DFT results

HSE06@PBE run on tetragonal SnGeO4(001) surface [I4_1/a, no. 88], 5.4 Å thick finished: calculated minimum direct energy gap = 3.166 eV
r²SCAN+rVV10 run on Si2CO2 [I-4m2], sheet, 1 layer finished: calculated minimum direct energy gap = 3.278 eV
PBEsol+D3(BJ) run on rutile GeO2 [P42/mnm], (100) surface, 8.9 Å film finished: calculated minimum direct energy gap = 2.139 eV [observed: bulk GeO2 (rutile, P42/mnm): band gap 4.68 eV]
r²SCAN+D3(BJ) run on trigonal GaAl2PAs2(11-20) surface [P3m1, no. 156], 7.9 Å thick finished: calculated minimum direct energy gap = 1.715 eV
HSE06 run on SnBiSbTe4 [R3m] finished: calculated minimum direct energy gap = 0.494 eV
HSE03 run on HfZrO4 [I41/a], (110) surface, 5.4 Å film finished: calculated minimum direct energy gap = 4.074 eV
HSE06@PBE run on trigonal Pb6S5Se [P-3m1, no. 164] finished: calculated minimum direct energy gap = 0.599 eV
HSE06 run on alpha-GeTe [R3m], (11-20) surface, 10.5 Å film finished: calculated minimum direct energy gap = 1.044 eV